Computed values

Q: What does HSEsol give for N substituting for O (site 2 of 5) in Y3WO7 (C2221) (1 in 28)?
A: The density of states within about 0.4 eV of the Fermi level is 0.169 states/eV per atom.

Task: estimate the DFT (LDA) result for Rh5Zn (P4/mmm).
Answer: density of states within about 0.2 eV of the Fermi level 1.261 states/eV per atom

Task: estimate the DFT-HSE06 result for a (010) slab of Zr2Ti3Si4 (P21/c) (6.8 Å thick layer).
Answer: computed band gap 0.00 eV

Q: What does DFT-HSE06 give for a Re-on-Ge substitution (site 1 of 2) in germanium(IV) selenide (GeSe2) (Fdd2) (1 out of 12) (remark: doubtful: it includes the strain energy of another functional's geometry)?
A: The substitution energy is 1.26 eV.

Task: estimate the DFT-PBEsol result for a neutral O vacancy (site 3 of 3) in SrZnB2O5 (C2) (27-atom cell, from the pure elements).
Answer: formation energy 5.08 eV

Task: estimate the MS0 result for ordered In0.125Al0.125Ga0.75Sb (Pm) (two dopants in close proximity) (remark: doubtful: it includes the strain energy of another functional's geometry).
Answer: interaction energy of the pair (negative for attraction) 0.007 eV

Q: What does DFT-HSE06 give for a Zr-on-Y substitution (20-fold site) in Y3Ag2Al7 (R-3m) (doped with 8.33% zirconium)?
A: The density of states within about 0.4 eV of the Fermi level is 0.284 states/eV per atom.

Q: What does DFT-HSE06 give for Fe16IrAu (C2/m) (remark: doubtful: it includes the strain energy of another functional's geometry)?
A: The formation energy is 0.00 eV per atom.

Q: What does MACE-MPA-0 (machine-learned potential) give for Sr3AlO (Pm-3m)?
A: The formation energy is -1.21 eV per atom.

Task: estimate the r²SCAN-L result for a neutral vacant S site (next to 2 Cd and 4 Mg) in ordered Mg0.5Cd0.5S0.75Te0.25 (Cmmm) (32 atoms per supercell).
Answer: density of states within about 0.4 eV of the Fermi level 0.113 states/eV per atom

Q: What does DFT-r2SCAN give for MgCd2SeTe2 (P1)?
A: The lattice constant a is 4.518 Å, the lattice constant b is 9.031 Å and the lattice constant c is 10.05 Å.

Q: What does DFT-PBEsol give for a (110) slab of Y3ScIn4 (P4/mmm) (7.7 Å thick layer)?
A: The surface energy is 1.06 J/m².

Task: estimate the PBEsol+D3 result for a neutral vacant In site in InAl2BN4 (P-42m) (32 atoms per supercell).
Answer: net spin moment of the cell 3 μB and largest spin moment on one atom 0.548 μB

Q: What does DFT-r2SCAN give for a Ni-on-Rh substitution in ScRhGa5 (P4/mmm) (1 out of 4)?
A: The substitution energy is 0.74 eV.

Q: What does DFT-HSE06 give for a Hf-on-Y substitution (next to 3 S, 1 Se and 2 Si) in Y4SiSeS2 (P2/m) (1 out of 16)?
A: The density of states within about 0.4 eV of the Fermi level is 0.289 states/eV per atom.

Task: estimate the DFT-r2SCAN result for a Hf-on-Nb substitution in TaNb2Mo5 (I4/mmm) (1 out of 8).
Answer: substitution energy 0.31 eV

Task: estimate the MS-PBEl result for super-Cmcm indium(III) antimonide.
Answer: density of states within about 0.4 eV of the Fermi level 0.357 states/eV per atom

Task: estimate the SG4 result for BaMgAu2Cd (C2).
Answer: density of states within about 0.4 eV of the Fermi level 0.487 states/eV per atom

Task: estimate the r²SCAN+rVV10 result for a (100) slab of Ta2Co (I4/mcm) (9.1 Å thick layer).
Answer: density of states within about 0.2 eV of the Fermi level 0.993 states/eV per atom

Task: estimate the r²SCAN+SOC result for a (001) slab of Au2Ag8Zn (C2/m) (12.3 Å thick layer) (remark: doubtful: it includes the strain energy of another functional's geometry).
Answer: surface energy 1.13 J/m²

Q: What does DFT-PBEsol give for ordered CdSe0.25S0.5Te0.25 (Cm)?
A: The formation energy is -0.52 eV per atom.

Q: What does r²SCAN+rVV10 give for a Mn-on-Zn substitution in kesterite-type copper zinc tin sulfide (1 out of 4)?
A: The net spin moment of the cell is 5 μB and the largest spin moment on one atom is 4.248 μB.

Task: estimate the rev-vdW-DF2 result for ordered CuSn0.5Ge0.5O3 (Pmm2) (remark: doubtful: the cell and its end members may not have kept one structure).
Answer: energy of mixing from CuGeO3 and CuSnO3 in the Pmma structure 40.12 meV/atom

Task: estimate the HISS result for a (101) slab of Lu2MoO6 (I-42m) (15.4 Å thick layer).
Answer: electron affinity 2.89 eV

Q: What does rigid-ion Morse (force field) give for Mg3MnO4 (I4/mmm) (remark: not the ground state)?
A: The lowest optical phonon at the zone centre (negative if imaginary) is 210.1 cm⁻¹.

Q: What does HISS give for RbLiZnO2 (I-4m2)?
A: The computed smallest direct gap is 4.850 eV.

Task: estimate the HISS result for Nb substituting for Ta in Ta4Mo5 (I4/mmm) (1 in 12).
Answer: density of states within about 0.4 eV of the Fermi level 0.533 states/eV per atom

Q: What does r²SCAN+rVV10 give for a Zn-on-Cu substitution (9-fold site) in Sc3Cu4Sn2 (P31m) (1 out of 12)?
A: The density of states within about 0.4 eV of the Fermi level is 0.512 states/eV per atom.

Q: What does DFT-r2SCAN give for an Yb-on-Si substitution (site 2 of 2) in moganite (silicon dioxide) (1 out of 12)?
A: The net spin moment of the cell is 2 μB and the largest spin moment on one atom is 1.121 μB.

Q: What does DFT-PBEsol give for BaTiAs2O8 (P-3)?
A: The median energy of the optical transitions is 7.372 eV.

Q: What does HISS give for the (11-20) surface of KLiPdCl6 (P312) (9.4 Å film)?
A: The ionization potential is 8.21 eV.

Q: What does DFT-HSE06 give for a (11-20) slab of Ta3TiC4 (R-3m) (6.2 Å thick layer) (remark: doubtful: it includes the strain energy of another functional's geometry)?
A: The surface energy is 3.77 J/m².